Formula & Symmetry & Case & experiment & Method & Remark & Result \\
\hline
GeHf$_{3}$O$_{8}$ & No. 215 & - & - & r2SCAN meta-GGA & - & theoretical smallest direct gap 4.954 eV \\
YGaN2 & P2/m & on the lattice of ScGaN2 & - & r2SCAN0 & - & theoretical smallest direct gap 3.099 eV \\
Au$_{3}$O$_{6}$ScY$_{2}$ & No. 12 & - & - & DD-r2SCANH & - & theoretical smallest direct gap 3.965 eV \\
CuSe$_{2}$Y & No. 10 & keeping the YCuS$_{2}$ lattice & - & M05 & - & theoretical smallest direct gap 2.515 eV \\
InAl4N2P3 & R3m & +1% biaxial strain in the (10-10) plane & - & HISS+SOC & - & theoretical smallest direct gap 0.961 eV; strain energy E$_{s}$ 2.397 meV atom⁻¹; mean in-plane stress σ$_{∥}$ (positive = tensile) 2.279 GPa \\
Ca3MgO4 & Cmmm & +1.6% uniaxial strain along [001] & - & DFT-LDA & - & theoretical smallest direct gap 3.801 eV \\
NOP & No. 145 & - & - & DD-RSH-CAM & - & theoretical smallest direct gap 9.247 eV \\
In$_{3}$S$_{6}$Sc & No. 146 & - & - & M08-SO & - & theoretical smallest direct gap 4.466 eV \\
3R-In$_{2}$S$_{4}$Zn & - & - & band gap = 2.86 eV (300 K, direct, allowed, optical) & TASK & - & theoretical smallest direct gap 1.049 eV \\
Sc3AlN4 & I4/mmm & at 10 GPa & - & HSE12s & - & theoretical smallest direct gap 1.499 eV \\
Br$_{6}$KNaPb$_{2}$ & No. 146 & +1.6% [1$\bar{1}$00] uniaxial strain & - & HSE06 hybrid DFT & - & theoretical smallest direct gap 3.549 eV \\
BiCuSr & No. 194 & - & - & mTASK & - & theoretical smallest direct gap 0.316 eV \\
InGa7As8 & R3m & - & - & HSE12s & - & theoretical smallest direct gap 1.001 eV \\
Li2NaTaS4 & P-42m & +3% biaxial strain in the (001) plane & - & HSE06 hybrid DFT & - & theoretical smallest direct gap 4.353 eV \\
YSi2NbO8 & I-4m2 & - & - & HSE06 hybrid DFT & - & theoretical smallest direct gap 4.342 eV \\
BiBr$_{3}$ & No. 12 & - & - & r2SCAN+rVV10 & - & theoretical smallest direct gap 3.031 eV \\
CsK2Br3 & Immm & at 2 GPa & - & HSE06 hybrid DFT & - & theoretical smallest direct gap 5.781 eV \\
Al$_{5}$As$_{5}$In$_{2}$P$_{2}$ & No. 160 & - & - & HSE06 hybrid DFT & - & theoretical smallest direct gap 1.858 eV \\
LiAlTe2O8 & C2/m & - & - & HSE06 hybrid DFT & - & theoretical smallest direct gap 3.278 eV \\
MgO$_{3}$Si post-perovskite & No. 63 & +1% [010] uniaxial strain & unstrained MgO3Si (enstatite, Pbca): band gap = 8.8 eV (300 K, normal-incidence specular reflectance) & RS-DDH & - & theoretical smallest direct gap 8.215 eV \\
AlAs$_{2}$B$_{3}$P$_{2}$ & No. 35 & keeping the AlB$_{3}$P$_{2}$Sb$_{2}$ lattice & - & LAK & - & theoretical smallest direct gap 1.219 eV \\
As$_{2}$BaBeSr & No. 36 & - & - & HSE06 hybrid DFT & - & theoretical smallest direct gap 0.914 eV \\
MgCu2SiSe3Te & Cm & - & - & HSE06 hybrid DFT & - & theoretical smallest direct gap 1.809 eV \\
Br$_{6}$KPbTl & No. 149 & - & - & HSE06 hybrid DFT & - & theoretical smallest direct gap 2.563 eV; G$_{Hill}$ 3.96 GPa; Hill-averaged Young's modulus 10.60 GPa; C11 22.05 GPa; C12 13.83 GPa; C13 7.12 GPa \\
ordered Ba$_{0.25}$Sr$_{0.75}$O & No. 221 & (001) plane strained biaxially by -1% & - & HISS & - & theoretical smallest direct gap 4.457 eV; strain energy E$_{s}$ 2.251 meV atom⁻¹; mean in-plane stress σ$_{∥}$ (positive = tensile) -2.048 GPa \\
Ba2MgF6 & I4/mmm & +1.5% biaxial strain in the (001) plane, other dimensions held & - & HSE06 hybrid DFT & - & theoretical smallest direct gap 9.027 eV \\
AlAs$_{4}$BGa$_{2}$ & No. 121 & - & - & DD-r2SCANH & - & theoretical smallest direct gap 1.781 eV \\
Hg2Zn4TeSSe4 & C2 & +2.4% shear strain between [100] and [010] & - & DD-r2SCANH & - & theoretical smallest direct gap 1.424 eV \\
F$_{3}$O$_{4}$SbSn$_{3}$ & No. 146 & - & - & HSE06 hybrid DFT & - & theoretical smallest direct gap 4.014 eV; reciprocal of the direction-averaged inverse hole effective mass 3.384 m_0 \\
perovskite LaLuO$_{3}$ & - & -2% [100] uniaxial strain & unstrained LaLuO3 (perovskite, Pnma): optical gap = 5.6 eV & HSE06 hybrid DFT & - & theoretical smallest direct gap 6.320 eV \\
ordered AlAs$_{0.5}$Sb$_{0.5}$ & No. 115 & - & - & GAM & - & theoretical smallest direct gap 0.767 eV \\
P2Te2S & R-3m & - & - & r2SCAN+D3(BJ) & doubtful & theoretical smallest direct gap 0.809 eV \\